manganotantalite (manganese tantalate) by r²SCAN+U → highest phonon frequency ω_max 877 cm⁻¹, first moment of the normalized phonon density of states 368 cm⁻¹, T_D derived from the average phonon frequency 707 K, largest frequency gap in the phonon band structure 0 cm⁻¹, E_ZPE 68.5 meV atom⁻¹, specific heat at constant volume at 298 K 0.330 J/g·K
sodium perrhenate [I4_1/a] by r2SCAN meta-GGA → highest phonon frequency ω_max 992 cm⁻¹, first moment of the normalized phonon density of states 368 cm⁻¹, T_D derived from the average phonon frequency 705 K, largest frequency gap in the phonon band structure 491 cm⁻¹, E_ZPE 68.4 meV atom⁻¹, specific heat at constant volume at 298 K 0.413 J/g·K